First-principles data

HSE06 ΔSCF on r²SCAN geometries gives Pt on Sn's site in rutile SnO2 (P42/mnm) (charge 0, atom: Sn with 6 O at 2.05 to 2.07 Å, 3.2 Å from the defect) (remark: such values missed their lab check, which had only other elements) a Sn 3d core-level shift relative to the perfect crystal of -0.08 eV.